Simulation summary

mBEEF predicts that eta-AuSn4 (Ccce) has a DOS near E_F (about ±0.4 eV) of 0.413 states/eV per atom.
SOGGA11 predicts that Y3Zn2CdIn6 (C2/m) has a DOS near E_F (about ±0.4 eV) of 0.397 states/eV per atom.
r2SCAN gives BaCa3Ag4Sn4 (C2) a DOS near E_F (about ±0.4 eV) of 0.285 states/eV per atom, a frequency of the highest optical mode at Γ in the computed cell of 170.3 cm-1 and a mixing energy relative to BaAgSn and CaAgSn in the Imm2 structure of 18.58 meV/atom.
PBEsol gives Ti4VMo3C4 (R3m) a DOS near E_F (about ±0.4 eV) of 0.824 states/eV per atom.
PBEsol gives Ti2As2TeSe (Imm2) (remark: doubtful: it relaxed to a cell whose proportions differ from the given one's by over 8%) a DOS near E_F (about ±0.4 eV) of 0.201 states/eV per atom, a frequency of the highest optical mode at Γ in the computed cell of 314.6 cm-1 and a mixing energy relative to TiAsTe and TiAsSe in the Immm structure of 20.35 meV/atom.
r2SCAN gives TaAu2 (P6/mmm) a DOS near E_F (about ±0.4 eV) of 0.315 states/eV per atom and a frequency of the highest optical mode at Γ in the computed cell of 178.1 cm-1.
r2SCAN gives PdPtZn10 (C2/m) a DOS near E_F (about ±0.4 eV) of 0.233 states/eV per atom, a frequency of the highest optical mode at Γ in the computed cell of 213.3 cm-1 and a mixing energy relative to PdZn5 and PtZn5 in the Cmmm structure of -0.027 meV/atom.
PBEsol+D3(BJ)+SOC predicts that LiS8 (C2/m) has a DOS near E_F (about ±0.4 eV) of 0.269 states/eV per atom.
r2SCAN+SOC predicts that Sr4Ir2Pt2C3N (Fmmm) has a DOS near E_F (about ±0.4 eV) of 0.344 states/eV per atom.
r2SCAN gives La4CdNiO4 (Cmmm) a DOS near E_F (about ±0.4 eV) of 0.473 states/eV per atom and a frequency of the highest optical mode at Γ in the computed cell of 505.4 cm-1.
vdW-DF3-opt1 gives Ba2MgInAu4Zn4 (C2/m) a DOS near E_F (about ±0.4 eV) of 0.440 states/eV per atom.
LAK predicts that TiMoHfC3 (P3m1) has a DOS near E_F (about ±0.4 eV) of 0.318 states/eV per atom.
AM05 predicts that Ti2Ge2O7 (C2/m) (lattice parameters set to Ti2Si2O7 values) has a DOS near E_F (about ±0.4 eV) of 0.479 states/eV per atom, a spin polarization near the Fermi level of 83.16 % and a max. atomic spin moment m_s of 0.861 Bohr magnetons.
OFR2 predicts that Ru2N (Pnnm) (lattice parameters set to Ru2C values) has a DOS near E_F (about ±0.4 eV) of 0.874 states/eV per atom.
LDA predicts that NiPdIn4 (P4/mmm) (remark: doubtful) has a DOS near E_F (about ±0.4 eV) of 0.365 states/eV per atom.
MS2 gives IrC2 (Immm) (lattice parameters set to IrB2 values) a DOS near E_F (about ±0.4 eV) of 0.494 states/eV per atom.
r2SCAN gives Sn7Ge3PbSi (P3m1) a DOS near E_F (about ±0.4 eV) of 0.073 states/eV per atom.
HSE06 predicts that Co3IrNi (Cm) has a DOS near E_F (about ±0.4 eV) of 0.362 states/eV per atom, a spin polarization near the Fermi level of -38.80 %, a max. atomic spin moment m_s of 2.254 Bohr magnetons and a mixing energy relative to Ir4Ni and Co4Ni in the I4/m structure of -54.41 meV/atom.
vdW-DF3-opt2 gives ordered Zr2As0.25P0.75 (I4mm) a DOS near E_F (about ±0.4 eV) of 0.603 states/eV per atom.
r2SCAN gives Nb3CON (Imm2) a DOS near E_F (about ±0.4 eV) of 0.168 states/eV per atom, a frequency of the highest optical mode at Γ in the computed cell of 716.9 cm-1 and a mixing energy relative to Nb3CN2 and Nb3CO2 in the Amm2 structure of -49.96 meV/atom.
LDA gives MnC2 (P6/mmm) (lattice parameters set to MnB2 values) a DOS near E_F (about ±0.4 eV) of 1.007 states/eV per atom and a max. atomic spin moment m_s of 1.414 Bohr magnetons.
LDA predicts that TiRe3S5Te3 (P3m1) has a DOS near E_F (about ±0.4 eV) of 0.754 states/eV per atom.
PBEsol predicts that ordered PtAl0.25Ga0.75Ge (P-43m) has a DOS near E_F (about ±0.4 eV) of 0.312 states/eV per atom.
r2SCAN+SOC gives PdPtTe10 (P-1) a DOS near E_F (about ±0.4 eV) of 0.412 states/eV per atom.